Compound  Symmetry  Case  Method  Remark  Surface energy per unit area [J m-2]
NbIn32Sn16Te15  P-4  (120)-oriented surface  r2SCAN+rVV10  -  0.5
Be3N2  Ia-3  (111)-oriented surface  DFT-r2SCAN  -  1.4
NbSbO5  Cc  (010)-oriented surface  DFT-r2SCAN  -  1.0
Lu3MgAs3Te  P-3m1  (0001)-oriented surface  r2SCAN+rVV10  -  0.1
In3AlF6  Immm  (112)-oriented surface  DFT-r2SCAN  perhaps lowered by a distortion  0.1
W2Co3Si  P6_3/mmc  (11-20)-oriented surface, without spin polarization  DFT-PBEsol  -  3.2
BiAsO4  I41/a  (001) surface  DFT-r2SCAN  -  0.6
ZrIrZn  Cmcm  (100)-oriented surface  DFT (LDA)  -  1.7
NaSc2SnO2  P-3m1  (0001) surface  DFT-r2SCAN  -  0.3
La2B8O15  P2/c  (110)-oriented surface  DFT-r2SCAN  -  0.9
GaSCl  R3m  (01-18)-oriented surface  r2SCAN+rVV10  may be polar  0.5
PdIr2O6  P4_2/mnm  (110)-oriented surface  DFT-r2SCAN  -  1.4